First-principles data

gas-phase addition of HCHO to MoO2Cl2 to form Mo(HCOO)(OH)Cl2 by PBE0-D3(BJ)//ωB97X-D3(BJ) (remark: not checked against measurements) => H(TS) − ΣH(isolated starting reactants) at 298 K for step 2 of 2 on the singlet path 176.2 kJ mol⁻¹
gas-phase ligand exchange Ir(acac)(CO)2 + SiH3N(CH3)2 → Ir(N(CH3)2)(CO)2 + SiH3OC(CH3)(CHC(CH3)(O)), acac: acetylacetonate by PBE0-D3(BJ)//ωB97X-D3(BJ) (remark: not checked against measurements; a far lower saddle may exist) => H(TS) − ΣH(isolated starting reactants) at 298 K for step 1 of 2 on the singlet path 39.9 kJ mol⁻¹
silylation channel of the gas-phase IrCl(CO)3 + SiH4 reaction leading to Ir(SiH3)(CO)3 + HCl by r2SCAN-D4//ωB97X-D3(BJ) (remark: not checked against measurements) => H(TS) − ΣH(isolated starting reactants) at 298 K for step 1 of 2 on the singlet path 30.1 kJ mol⁻¹
gas-phase ligand exchange Ir(EtCp)(chd) + AlH3 → IrH(chd) + AlH2(EtCp), chd: 1,3-cyclohexadiene by PW6B95-D3(BJ)//ωB97X-D3(BJ) (remark: not checked against measurements) => H(TS) − ΣH(isolated starting reactants) at 298 K for step 1 of 2 on the singlet path 28.8 kJ mol⁻¹